Computed values

r2SCAN run on CaMg2P2 (calcium magnesium phosphide) (P-3m1) finished: mass per unit volume = 2.32 g/cm^3, signed distance to the hull of all other phases (positive above) = -109 meV atom⁻¹, cohesive energy = 3.60 eV per atom
r2SCAN run on Co-Ni compound CoNi (R-3m) finished: mass per unit volume = 9.18 g/cm^3, signed distance to the hull of all other phases (positive above) = 32 meV atom⁻¹, cohesive energy = 4.68 eV per atom, Fermi-level density of states = 1.08 per eV per atom
r2SCAN run on BaHfAl (Pmmn) finished: mass per unit volume = 5.52 g/cm^3, signed distance to the hull of all other phases (positive above) = 79 meV atom⁻¹, cohesive energy = 4.23 eV per atom, Fermi-level density of states = 0.63 per eV per atom
r2SCAN run on Mg7Al22O40 (magnesium aluminum oxide) (Cm) finished: mass per unit volume = 3.61 g/cm^3, signed distance to the hull of all other phases (positive above) = 41 meV atom⁻¹, cohesive energy = 6.19 eV per atom